- amorphous InGaZnO4 (a-InGaZnO4), O atom (bonded to 1 In, 2 Ga and 1 Zn; 2.60 Å from the defect) at an O vacancy holding one H (charge +1; as H on metal; the missing O was bonded to 1 In, 1 Ga and 1 Zn; nearest metals Zn at 2.0 Å, Ga at 2.0 Å, In at 2.5 Å, Ga at 2.7 Å and Ga at 3.1 Å): r2SCAN (remark: not checked against measurements; a learned potential made the glass; without the cell's charged background, about 0.2 eV higher per unit of positive charge; with the core hole its sign may differ) initial-state O 1s binding-energy shift (relative to its element's mean in the defect-free film) 0.38 eV, initial-state O 1s binding-energy shift (relative to the same atom without the defect) 0.15 eV